oxygen adatom layer on the RuAl(110) surface exposing both aluminum and ruthenium, 1.01 nm² of surface per periodic cell by RPBE//rev-vdW-DF2 (remark: not checked against measurements; the surface itself rearranges; lies above a mixture of thinner and denser layers in rev-vdW-DF2; may be far too high, as forms that rebuild the surface were set aside) => mean formation energy per adsorbate (13.8 per nm², against O2(g)) -2.40 eV
NH$_{2}$ on Ir(100), 1.19 nm² of surface per periodic cell by rev-vdW-DF2 => mean formation energy per adsorbate (10.1 per nm², against NH3(g) and H2(g)) -0.48 eV, mean formation energy per adsorbate (11.8 per nm², against NH3(g) and H2(g)) -0.32 eV, mean formation energy per adsorbate (13.4 per nm², against NH3(g) and H2(g)) -0.20 eV